Computed values

According to MACE-MPA-0 (machine-learned potential), Pb3SrTa2S9 [P-3m1] (remark: without LO-TO splitting) has a maximum zone-center phonon frequency (no LO-TO splitting) of 438 cm^-1. According to SevenNet-l3i5 (machine-learned potential), Ir2PtPd [P4/mmm] (remark: without LO-TO splitting) has a maximum zone-center phonon frequency (no LO-TO splitting) of 169 cm^-1. At the MACE-MPA-0 (machine-learned potential) level, LiSc4Ir2 [R-3m] (remark: without LO-TO splitting) shows a maximum zone-center phonon frequency (no LO-TO splitting) of 358 cm^-1. According to DFT-PBEsol, TiFe2Al [P4/mmm] (-1.5% biaxial strain in the (100) plane) (remark: without LO-TO splitting) has a maximum zone-center phonon frequency (no LO-TO splitting) of 388 cm^-1. According to r²SCAN+D3(BJ)-ATM, 4H-germanium carbide (-1.5% uniaxial strain along [0001]) (remark: without LO-TO splitting) has a maximum zone-center phonon frequency (no LO-TO splitting) of 814 cm^-1. According to PET-OMat-S (machine-learned potential), Mo2RhCu5 [Amm2] (remark: without LO-TO splitting) has a maximum zone-center phonon frequency (no LO-TO splitting) of 242 cm^-1. At the PET-OMAD-S+D3(BJ) (machine-learned potential) level, C16H10ZnN4O2 [P-1] (at 3 GPa) (remark: without LO-TO splitting) shows a maximum zone-center phonon frequency (no LO-TO splitting) of 3132 cm^-1. According to DFT-PBEsol, BaZn2Bi2 [P-3m1] (remark: without LO-TO splitting) has a maximum zone-center phonon frequency (no LO-TO splitting) of 143 cm^-1. At the PET-OMat-S (machine-learned potential) level, AlRhCu2Ni2 [Imm2] (remark: without LO-TO splitting) shows a maximum zone-center phonon frequency (no LO-TO splitting) of 412 cm^-1. At the DFT (LDA) level, Cs2SCl4Br2 [I4/mmm] (remark: without LO-TO splitting) shows a maximum zone-center phonon frequency (no LO-TO splitting) of 357 cm^-1. According to DFT-HSE06, La3In4Ge2 [C2/m] (remark: without LO-TO splitting) has a maximum zone-center phonon frequency (no LO-TO splitting) of 197 cm^-1. At the DFT-PBEsol level, Zn3S2Se [P6_3mc] (at 2 GPa) (remark: without LO-TO splitting) shows a maximum zone-center phonon frequency (no LO-TO splitting) of 347 cm^-1. At the DFT-PBEsol level, InAlPSb [P222_1] (remark: without LO-TO splitting) shows a maximum zone-center phonon frequency (no LO-TO splitting) of 369 cm^-1. At the SevenNet-0+D3(BJ) (machine-learned potential) level, ScInGaAlS6 [R3] (remark: without LO-TO splitting) shows a maximum zone-center phonon frequency (no LO-TO splitting) of 357 cm^-1. At the DFT-PBEsol level, Ti6CuP2 [P-62m] (remark: without LO-TO splitting) shows a maximum zone-center phonon frequency (no LO-TO splitting) of 381 cm^-1. According to PET-MAD-S 1.6 (machine-learned potential), PtAgF6 [R-3] (remark: without LO-TO splitting) has a maximum zone-center phonon frequency (no LO-TO splitting) of 579 cm^-1.